| Crystal | Case | Method | Remark | Excess energy of Sn on a substitutional site over the most favorable Sn configuration there [eV] | Relative stability of the Sn_Cu–V_Cu pair (energy above the most stable Sn state there) [eV] |
|---|---|---|---|---|---|
| lateral Sn diffusion within the coincidence-lattice interface of Cu(111) on N-terminated TiN(111) | 4:3 lattice match, 30° rotation, strains of -2.4% and -2.4% in TiN | RPBE | the same calculation in r2SCAN missed its lab check; an idealized interface | 0.14 | 0.00 |